formula  space group  case  experimental value  method  result
CaSr₃S₄  P4/mmm  -  -  DFT (r2SCAN)  theoretical Eg (direct) 2.872 eV
MgPbSeS  I4₁md  -  -  DFT (LDA)  theoretical Eg (direct) 1.095 eV
CsCuC₂  P4/mmm  -  -  HISS+SOC  theoretical Eg (direct) 3.267 eV; Hill shear modulus 12.57 GPa; VRH Young's modulus 32.77 GPa; elastic stiffness coefficient c11 25.28 GPa; elastic stiffness coefficient c12 13.57 GPa; elastic stiffness coefficient c13 0.26 GPa
LaInSe2  R3m  -  -  DSH+SOC  theoretical Eg (direct) 2.401 eV
AgCuZnSiSe₄  I4̄  -  -  HSE12  theoretical Eg (direct) 1.822 eV
ScAuO2  P63/mmc  +1% biaxial strain in the (0001) plane  -  AM05  theoretical Eg (direct) 2.100 eV
CdBeSSe  Pmn21  -  -  TASK  theoretical Eg (direct) 3.435 eV
half-Heusler TiIrAs  -  under an applied pressure of 2 GPa  -  DFT (LDA)  theoretical Eg (direct) 1.012 eV
Cd₂ZnTe₃  P3m1  (0001) biaxial strain, ε = -0.5%  -  rMGGAC  theoretical Eg (direct) 2.024 eV
K₂Li₂Cd₂Se₃S  C2  -  -  hybrid DFT (HSE06)  theoretical Eg (direct) 2.479 eV
BaCuSeF  P4/nmm  -  band gap 3.0 eV (P4/nmm, 298 K, bulk, undoped)  DFT (r2SCAN)  theoretical Eg (direct) 1.734 eV
ScAlN₂  R3̄m  biaxially strained by +3% in the (0001) plane, cell otherwise fixed  -  rVV10  theoretical Eg (direct) 1.707 eV
Na₂Ga₂O₂SSe  Pm  (001) biaxial strain, ε = -1%  -  HISS  theoretical Eg (direct) 4.090 eV
NaGaSnO₄  I4̄  at the lattice parameters of NaGaGeO₄  -  hybrid DFT (HSE06)  theoretical Eg (direct) 4.140 eV
GaAl₂P₂As  P3m1  +2% [112̄0] uniaxial strain  -  DFT (PBEsol)  theoretical Eg (direct) 1.339 eV
In₂BN₂P  Imm2  -  -  HSE12s  theoretical Eg (direct) 0.814 eV